Computed values

* diffusion of the pair of substitutional Sn and a vacancy on Si sites along the Σ11 (113)[1-10] symmetric tilt grain boundary in fluorite NiSi2: DFT-PBEsol (remark: not checked against measurements) migration barrier (along [1-10]) 2.02 eV, migration barrier (along [33-2]) 2.94 eV, migration barrier in the easiest direction minus the bulk's 0.67 eV, migration barrier in the easiest direction minus the bulk's, plus the segregation energy -0.86 eV
* neutral complex [Mn(H3SiO4)(OH)(H2O)4] in water, octahedral, sextet, ligand bound by 1 O, protonated at O ×3; ligand, in any protonation state: silicate: B3LYP-D4/C-PCM with no outer waters bond length from Mn to the ligand's O 2.095 Å, bond length from Mn to hydroxide 2.087 Å, shortest bond length from Mn to water 2.287 Å, longest bond length from Mn to water 2.330 Å
* RuTi (Pm-3m), Ca on Ru's site, rich limits set by the pure elements or spontaneous vacancies, ignoring other compounds: PBEsol on r2SCAN geometries (remark: not checked against measurements; may not be converged with the cell's size) solution energy (Ru-rich, Ca from bulk Ca) 4.53 eV, solution energy (Ti-rich, Ca from bulk Ca) 3.02 eV
* the product complex of the gas-phase ligand exchange ZnCl2 + Al(N(CH3)2)3 → Zn(N(CH3)2)Cl + Al(N(CH3)2)2Cl, singlet: PBE0-D3(BJ)//ωB97X-D3(BJ) (remark: not checked against measurements) enthalpy at 298 K relative to the separated reactants -196.2 kJ/mol
* amorphous In-Ga-Zn-O (In:Ga:Zn = 1:4:1), O atom (of a hydroxyl; neighbours Ga at 1.87 Å (which has 4 O), In at 2.37 Å (6 O); H at 0.970 Å; 0.97 Å from the defect) at interstitial H (charge -1; as a hydroxyl; nearest metals Ga at 2.4 Å, In at 2.7 Å, Ga at 3.0 Å, Ga at 3.3 Å and Ga at 3.4 Å): LAK on r2SCAN geometries (remark: such values missed their lab check; a learned potential made the glass; metals trap two of the electrons, and in HSE06 such forms are almost never as stable as charge +1; includes a lasting rearrangement of the glass; the sign means little, as η is near 1) quadrupole coupling C_Q of ¹⁷O -6.54 MHz, field-gradient asymmetry η 0.94
* aqueous cleavage of the Si-Si bond of SiF3-SiH2CH3 (a cluster model of carbon-doped silicon) by HF, microsolvated by 3 extra waters, 1 mol/L etchant, associative route: LC-ωPBE-D3(BJ)/SMD//B3LYP-D4 (remark: this method missed its lab check) Gibbs energy barrier at 25 °C (largest rise from the reactants or any minimum reached first) 129.4 kJ/mol, log10 of the Eyring rate per bond in s⁻¹ (25 °C, 1 mol/L of etchant) -9.9
* amorphous ternary oxide containing indium and zinc in a mole ratio of 1 to 5, Zn atom (bonded to 4 O; 3.61 Å from the defect) at an O vacancy holding one H (charge +1; as H on metal; the missing O was bonded to 1 In and 3 Zn; nearest metals Zn at 2.0 Å, Zn at 2.2 Å, In at 2.6 Å, Zn at 2.7 Å and Zn at 3.2 Å): LAK on r2SCAN geometries (remark: such values missed their lab check; a learned potential made the glass) quadrupole coupling C_Q of ⁶⁷Zn -12.4 MHz
* Al0.25Ga0.75N/GaN(0001) with the Al0.25Ga0.75N coherently strained to the substrate, Ga atom (bonded to 3 N at 1.89 to 1.90 Å; 2.1 Å from the defect's centre; 0.9 Å into the GaN from the interface at the Ga face (0001) of GaN) at an N vacancy with added H (charge +2; 1.4 Å into the GaN from the interface at the Ga face (0001) of GaN) in a stack: r2SCAN ΔSCF on HSE06 geometries (remark: atoms' shifts narrowly missed their lab check; one small model of the interface; the alloy is an ordered stand-in; the passivant doesn't stay bonded at the defect) core-level Ga 2p binding-energy shift (relative to the same atom without the defect) 1.32 eV
* V2AlC (P63/mmc), N trapped at a vacancy of Al, N next to 2 Al and 2 V, including the vacancy's formation, N taken from NH3 with release of H2, removed Al referred to the pure element: r2SCAN+rVV10 on rescaled r2SCAN geometries (remark: not checked against measurements) solution energy (without zero-point energy) 2.98 eV, solution energy (with zero-point energy from r2SCAN) 2.55 eV
* amorphous In-Ga-Zn-O (In:Ga:Zn = 5:1:6), O atom (bonded to 1 In and 2 Zn; 3.83 Å from the defect) at an O vacancy holding one H (charge -1; as H on metal; the missing O was bonded to 4 In; nearest metals In at 1.5 Å, In at 2.1 Å, In at 2.2 Å, In at 2.5 Å and Zn at 3.7 Å): LAK on r2SCAN geometries (remark: such values missed their lab check; a learned potential made the glass; it may ionize in a larger cell; metals trap two of the electrons, and in HSE06 such forms are almost never as stable as charge +1) quadrupole coupling C_Q of ¹⁷O 3.80 MHz
* amorphous ternary oxide containing indium and gallium in a mole ratio of 1 to 1, O atom (bonded to 1 In and 2 Ga; 2.96 Å from the defect) at interstitial H (charge -1; as a hydroxyl; nearest metals Ga at 2.4 Å, In at 2.7 Å, In at 2.8 Å, Ga at 3.0 Å and Ga at 3.1 Å): HSE06 on r2SCAN geometries (remark: such values missed their lab check; a learned potential made the glass; it may ionize in a larger cell; metals trap two of the electrons, and in HSE06 such forms are almost never as stable as charge +1) quadrupole coupling C_Q of ¹⁷O 4.50 MHz
* polar orthorhombic (Pca21) ZrO2 with Ca on 6.25% of the cation sites and Nb on 12.5% of the cation sites, stress-free, one quasi-random Zr26Nb4Ca2O64 cell, uniform polarization reversal through the tetragonal structure: DFT (LDA) (remark: not checked against measurements) switching barrier 30.8 meV per formula unit, energy of the reversed state relative to the start, with the dopants left in place -12.4 meV per formula unit, spontaneous polarization (half the charge switched along c) 55.1 μC/cm²
* Cu (fcc) sigma-9 (114)[1-10] symmetric tilt boundary containing Pd, 1.08 nm² per solute atom: RPBE (remark: only its sign in r2SCAN was checked against measurements) Rice-Wang change in the work of separation per solute atom (negative if embrittling) (solute at its most stable site on either fracture surface) 0.07 eV
* O_i in a-Ga-Zn-O (Ga:Zn = 5:1), at a site where it rests at charge 0 as a peroxide ion, with O bonded to Ga at 1.90 Å, Ga at 2.23 Å, Zn at 2.36 Å, and O bonded to Ga at 1.96 Å, Ga at 2.08 Å, Fermi level at the conduction band minimum, against ½O2: DD-PBE0 (remark: a learned potential made the glass; not checked against measurements, and a related check on crystals missed; one site in one model; a lower form exists) formation energy (charge -2) -3.53 eV
* gas-phase ligand-exchange reaction HfH2I2 + AlH3 → HfH3I + AlH2I: collision-limit rate theory on CCSD(T)//ωB97X-D3(BJ) (remark: not checked against measurements; no saddle was found, and the real rate may be far lower; the pair may be trapped as a complex) log10 of an upper bound on the rate constant in cm³ molecule⁻¹ s⁻¹ (100 °C, high-pressure limit) -17.0, log10 of an upper bound on the rate constant in cm³ molecule⁻¹ s⁻¹ (200 °C, high-pressure limit) -15.2, log10 of an upper bound on the rate constant in cm³ molecule⁻¹ s⁻¹ (300 °C, high-pressure limit) -14.0, log10 of an upper bound on the rate constant in cm³ molecule⁻¹ s⁻¹ (400 °C, high-pressure limit) -13.1
* hydroxylated wurtzite ZnO(0001), OH_br density = 5.6 nm⁻² (br = bridging), reaction O-H* + In(NMe2)3 → O-In(NMe2)2* + HNMe2 (first ligand exchange), 1.08 nm² surface cell: r2SCAN+rVV10 (remark: this method missed its lab check on barriers; a more strongly bound state lies off this path; the polar slab has an unscreened field) activation barrier (from the adsorbed state) 0.59 eV, overall barrier (largest rise from any state to a later one, desorption included) 0.83 eV